compound	space group	functional	remark	result	expt.
orthorhombic ScPd2Be2Al	Cmmm, no. 65	PBEsol with the coupling to phonons	-	Sommerfeld coefficient 14.41 mJ/(mol K²)	-
orthorhombic LaNiSn	Pnma, no. 62	r2SCAN meta-GGA	-	heat of formation -0.65 eV per atom	-
cubic Cs2ScInBr6	Fm-3m, no. 225	r2SCAN+rVV10	-	calculated band gap Eg 2.24 eV	-
alpha-K2Te2	-	an independent-particle absorption spectrum (r2SCAN+rVV10, shifted to HSE06's gap)	-	birefringence at a wavelength of 589 nm 1.208; refractive index n (λ = 589 nm) 2.40; calculated optical absorption edge minus bandgap 2.01 eV	-
MoTc3Al2B4	Cmcm	r2SCAN meta-GGA	-	calculated band gap Eg 0.00 eV	-
orthorhombic ThNi2B6	Immm, no. 71	r2SCAN meta-GGA	-	shear modulus of elasticity 142 GPa; modulus of elasticity in tension 355 GPa	-
trigonal LiYCu2P2	P-3m1, no. 164	GGA-PBEsol	-	electrical resistivity due to phonon scattering at 300 K along the least resistive direction 24.79 μΩ·cm; maximum-to-minimum directional resistivity ratio 1.19; resistivity due to phonon scattering at 77 K, calculated with Ziman's formula 3.76 μΩ·cm; phonon-limited TCR at 300 K 0.379 % per K; Drude scattering time τ at 300 K 32.9 fs; DFT-PBEsol intraband plasma frequency 2.31 eV	-
tetragonal RaCd2As2	I4/mmm, no. 139	r2SCAN+rVV10	-	average electron effective mass 0.28 m_e	-
orthorhombic GeBrCl	Pnma, no. 62	HSE06 hybrid DFT	-	calculated Eg^dir 2.37 eV	-
hexagonal LaAuGe	P63mc, no. 186	r2SCAN+rVV10	-	magnetic moment 0.00 μB/atom	-
hexagonal Rb4Be3P3Br	P-6m2, no. 187	HSE06 hybrid DFT	-	calculated Eg^dir 2.44 eV	-
Fe2MnGa	P4/mmm	r2SCAN meta-GGA	-	largest atomic magnetic moment 3.16 μB; spontaneous magnetization 1.88 T; magnitude of the spin polarization at the Fermi level 68 %; energy gain of the FM state over the most stable alternative spin configuration 29 meV per magnetic atom	-
TcRu2RhB6	P-6m2	r2SCAN meta-GGA	-	density ρ 8.25 g/cm³; energy of cohesion 6.52 eV per atom; Fermi-level density of states 0.251 per eV per atom	-
tetragonal TiNb2B2	P4/mbm, no. 127	GGA-PBE	-	magnetic moment 0.00 μB/atom	-
rhombohedral Rh2Te3	R-3c, no. 167	GGA-PBEsol	-	constant-volume pressure rise per kelvin at 300 K from DFT-PBEsol 2.28 MPa/K; magnitude of the average linear CTE at 300 K from PBEsol 7.0 10⁻⁶/K	-
orthorhombic Rb2Au3	Immm, no. 71	r2SCAN, for the best-conducting or the mean polarisation	above a zero of ε1 at 1.11 eV that is too damped to count	energy of the lowest-lying plasmon mode for the most conducting or the mean polarization 6.54 eV	-
rhombohedral In2TeBr	R-3m, no. 166	r2SCAN meta-GGA	-	volume per atom 32.6 Å3/atom	-
orthorhombic TlCdCl3	Pnma, no. 62	r2SCAN+rVV10	without LO-TO splitting	highest Γ-point phonon frequency 245 cm^-1	-
orthorhombic CsZnScSe3	Cmcm, no. 63	r2SCAN meta-GGA	-	density ρ 4.70 g/cm³; energy relative to the most stable decomposition products -22 meV/atom; energy of cohesion 3.85 eV per atom	-
trigonal NaSn2As3	P-3m1, no. 164	r2SCAN meta-GGA	-	volume per atom 24.2 Å3/atom	-
cubic perovskite NaMgF3	-	HSE06 hybrid DFT	-	calculated band gap Eg 8.41 eV	-
tetragonal KAcNb2O6	P4/mmm, no. 123	r2SCAN meta-GGA	-	magnetic moment 0.00 μB/atom	-
tetragonal SrHI	P4/nmm, no. 129	r2SCAN+rVV10	-	density ρ 4.61 g/cm³; energy of cohesion 3.30 eV per atom	density 4.43 g/cm³ (PbClF type, 298 K)
ScMgPt2	Fm-3m	r2SCAN meta-GGA	-	magnetic moment 0.00 μB/atom	-